First-principles data

According to PBE0-D3(BJ) on r2SCAN+rVV10 geometries, the reaction Si-H + HBr → Si-Br + H2 of one molecule with one Si-H bond in Si36N22C28H54 model of a-SiCN:H at 39 at% H (one representative scissile bond of 1.47 Å, first coordination shells: 1 H and 3 N around the attacked Si, 1 Si around the leaving H) (remark: not checked against measurements; the glass is a bond-switching model) has an encounter complex energy relative to the infinitely separated molecule and glass of -0.55 eV.
According to r2SCAN+rVV10, MoOF4 adsorbed on a full inhibitor layer of acetylacetone (enol) (bound by Hacac + NH2* → C5H7O2* + NH3; 3.4 per nm²) on amorphous Si3N4 with surface densities of 4.3 NH2 and 4.3 NH per nm² (A = 1.16 nm² per cell) (remark: not checked against measurements; one patch of a glass that a learned potential made; the slab has a lower form) has a molecular adsorption energy, E(surface + molecule) − E(surface) − E(molecule) of -1.31 eV.
At the r2SCAN+rVV10 level, the reaction BCl2* → BCl* + Cl* (decomposition of an adsorbed fragment; the group's Cl moves to a surface Si atom that is two bonds from its site, and its B atom bonds to a surface Ge atom that is two bonds from its site) at the two atoms of one dimer (Si-BCl2 and Si-Cl) on Si0.5Ge0.5(001)-(2×1) at the Si in-plane lattice parameter (ε = −2.0%), otherwise clean (A = 2.36 nm² per surface cell) (remark: a state with two lone dangling bonds may have a lower, spin-polarized form; one random arrangement of the alloy) shows a ZPE(final state) − ZPE(initial state) of -0.01 eV.
At the r2SCAN level, an H atom (of a hydroxyl; nearest O at 0.976 and 2.00 Å; its O has Zn at 1.95 Å (which has 4 O), Zn at 2.00 Å (4 O), Zn at 2.33 Å (5 O)) at interstitial H (charge -1; as a hydroxyl; nearest metals Zn at 2.3 Å, Zn at 2.4 Å, Ga at 2.4 Å, Zn at 2.7 Å and Zn at 2.9 Å) in a-In–Ga–Zn–O with cation ratio In:Ga:Zn = 1:3:6 (remark: such values missed their lab check, which had only other elements; a learned potential made the glass; metals trap two of the electrons, and in HSE06 such forms are almost never as stable as charge +1) shows a ²H NMR quadrupolar coupling parameter C_Q of 0.259 MHz and an asymmetry η_Q of the quadrupole coupling tensor of 0.04.